Simulation summary

1. Bi2Ti4O11 (100)/ZnAl2Se4 (001): r2SCAN+rVV10 with HSE06 band edges valence band offset ΔEv (positive if lower in ZnAl2Se4) -1.85 eV, conduction band offset ΔEc (positive if lower in ZnAl2Se4) -1.53 eV
2. P4mm BaTiO3(100) on R-3m YOF(0001): r2SCAN+rVV10 with HSE06 band edges valence band offset ΔEv (positive if lower in YOF) 0.369 eV, conduction band offset ΔEc (positive if lower in YOF) -3.01 eV
3. CaAl4O7 (110)/monoclinic ZrO2 (110): r2SCAN+rVV10 with HSE06 band edges valence band offset ΔEv (positive if lower in ZrO2) -0.0950 eV, conduction band offset ΔEc (positive if lower in ZrO2) 0.583 eV
4. BeAl2O4 (100)/BeO (10-10): r2SCAN+rVV10 with HSE06 band edges valence band offset ΔEv (positive if lower in BeO) 1.23 eV, conduction band offset ΔEc (positive if lower in BeO) 0.0408 eV
5. cubic CdSe (110)/Ag3PO4 (110): r2SCAN+rVV10 with HSE06 band edges valence band offset ΔEv (positive if lower in Ag3PO4) 0.521 eV, conduction band offset ΔEc (positive if lower in Ag3PO4) 0.142 eV
6. Fm-3m Cs2TeBr6(111) on P41212 TeO2(110): r2SCAN+rVV10 with HSE06 band edges valence band offset ΔEv (positive if lower in TeO2) 0.199 eV, conduction band offset ΔEc (positive if lower in TeO2) -1.49 eV
7. P21/m Zn3Mo2O9(001) on R-3c TeO3(11-20): r2SCAN+rVV10 with HSE06 band edges valence band offset ΔEv (positive if lower in TeO3) 1.69 eV, conduction band offset ΔEc (positive if lower in TeO3) 2.95 eV
8. Ca3WO6 (001)/SrTiO3 (110), fit 2: r2SCAN+rVV10 with HSE06 band edges valence band offset ΔEv (positive if lower in SrTiO3) -1.20 eV, conduction band offset ΔEc (positive if lower in SrTiO3) 0.0832 eV
9. BaSe (100)/AlN (11-20): r2SCAN+rVV10 with HSE06 band edges valence band offset ΔEv (positive if lower in AlN) 1.14 eV, conduction band offset ΔEc (positive if lower in AlN) -1.84 eV
10. SrBi2O4 (100)/TiO2 (101) [I41/amd]: r2SCAN+rVV10 with HSE06 band edges valence band offset ΔEv (positive if lower in TiO2) 0.913 eV, conduction band offset ΔEc (positive if lower in TiO2) 0.854 eV
11. Bi2Se3 (0001)/V2O5 (001): r2SCAN+rVV10 with HSE06 band edges valence band offset ΔEv (positive if lower in V2O5) 2.44 eV, conduction band offset ΔEc (positive if lower in V2O5) -0.176 eV
12. PbBrF (001)/InP (100): r2SCAN+rVV10 with HSE06 band edges valence band offset ΔEv (positive if lower in InP) -2.50 eV, conduction band offset ΔEc (positive if lower in InP) -0.624 eV
13. trigonal Si3N4 (10-10)/AlN (11-20): r2SCAN+rVV10 with HSE06 band edges valence band offset ΔEv (positive if lower in AlN) 0.705 eV, conduction band offset ΔEc (positive if lower in AlN) 1.20 eV
14. Sr4P2O (110)/Si (111), fit 3: r2SCAN+rVV10 with HSE06 band edges valence band offset ΔEv (positive if lower in Si) 0.152 eV, conduction band offset ΔEc (positive if lower in Si) 0.941 eV
15. ZnWO4 (010)/AlGaN2 (010) [wurtzite (10-10)]: r2SCAN+rVV10 with HSE06 band edges valence band offset ΔEv (positive if lower in AlGaN2) -1.82 eV, conduction band offset ΔEc (positive if lower in AlGaN2) -1.86 eV
16. LiZnN (110)/SrTiO3 (110): r2SCAN+rVV10 with HSE06 band edges valence band offset ΔEv (positive if lower in SrTiO3) 2.22 eV, conduction band offset ΔEc (positive if lower in SrTiO3) 0.780 eV
17. TaON (100)/trigonal SiO2 (10-10): r2SCAN+rVV10 with HSE06 band edges valence band offset ΔEv (positive if lower in SiO2) 2.09 eV, conduction band offset ΔEc (positive if lower in SiO2) -2.70 eV
18. Imma SiB3(110) on I-42d CuGaS2(101): r2SCAN+rVV10 with HSE06 band edges valence band offset ΔEv (positive if lower in CuGaS2) -0.342 eV, conduction band offset ΔEc (positive if lower in CuGaS2) -0.336 eV
19. Fm-3m LiF(100) on C2/m Gd3BiO3(20-1), fit 2: r2SCAN+rVV10 with HSE06 band edges (remark: 4f levels left out) valence band offset ΔEv (positive if lower in Gd3BiO3) -8.61 eV, conduction band offset ΔEc (positive if lower in Gd3BiO3) 2.62 eV
20. P63/mmc Li3As(0001) on Fd-3m Si(111): r2SCAN+rVV10 with HSE06 band edges valence band offset ΔEv (positive if lower in Si) -0.595 eV, conduction band offset ΔEc (positive if lower in Si) -0.629 eV
21. PbS (100)/BiOF (001): r2SCAN+rVV10 with HSE06 band edges valence band offset ΔEv (positive if lower in BiOF) 3.17 eV, conduction band offset ΔEc (positive if lower in BiOF) -0.595 eV
22. Fddd RuAl2(001) on R-3c Al2O3(0001): r2SCAN+rVV10 with HSE06 band edges valence band offset ΔEv (positive if lower in Al2O3) 4.52 eV, conduction band offset ΔEc (positive if lower in Al2O3) -3.08 eV
23. IrF3 (10-14)/Ca3BiN (110), fit 2: r2SCAN+rVV10 with HSE06 band edges valence band offset ΔEv (positive if lower in Ca3BiN) -1.04 eV, conduction band offset ΔEc (positive if lower in Ca3BiN) 1.48 eV
24. BeS (110)/LiZnN (110), fit 2: r2SCAN+rVV10 with HSE06 band edges valence band offset ΔEv (positive if lower in LiZnN) -0.459 eV, conduction band offset ΔEc (positive if lower in LiZnN) 1.72 eV
25. BaO (100)/CuScS2 (11-20): r2SCAN+rVV10 with HSE06 band edges valence band offset ΔEv (positive if lower in CuScS2) -1.31 eV, conduction band offset ΔEc (positive if lower in CuScS2) 0.0713 eV
26. 4H SiC (11-20)/HfO2 (010) [Pbca]: r2SCAN+rVV10 with HSE06 band edges valence band offset ΔEv (positive if lower in HfO2) 2.94 eV, conduction band offset ΔEc (positive if lower in HfO2) 0.0750 eV
27. CdF2 (111)/AgAlS2 (110): r2SCAN+rVV10 with HSE06 band edges valence band offset ΔEv (positive if lower in AgAlS2) -3.51 eV, conduction band offset ΔEc (positive if lower in AgAlS2) -1.47 eV
28. CaHBr (001)/BaSnO3 (100): r2SCAN+rVV10 with HSE06 band edges valence band offset ΔEv (positive if lower in BaSnO3) -0.645 eV, conduction band offset ΔEc (positive if lower in BaSnO3) 1.92 eV
29. K2MgH4 (001)/GaAs (100): r2SCAN+rVV10 with HSE06 band edges valence band offset ΔEv (positive if lower in GaAs) -2.53 eV, conduction band offset ΔEc (positive if lower in GaAs) 0.771 eV
30. R-3m RbTmO2(0001) on Pa-3 PtP2(100): r2SCAN+rVV10 with HSE06 band edges (remark: 4f levels left out) valence band offset ΔEv (positive if lower in PtP2) 0.0597 eV, conduction band offset ΔEc (positive if lower in PtP2) 3.42 eV
31. LiCl (100)/NaCl (100): r2SCAN+rVV10 with HSE06 band edges valence band offset ΔEv (positive if lower in NaCl) -0.199 eV, conduction band offset ΔEc (positive if lower in NaCl) 1.01 eV
32. Sc2O3 (110)/OsSi (110): r2SCAN+rVV10 with HSE06 band edges valence band offset ΔEv (positive if lower in OsSi) -4.15 eV, conduction band offset ΔEc (positive if lower in OsSi) 0.745 eV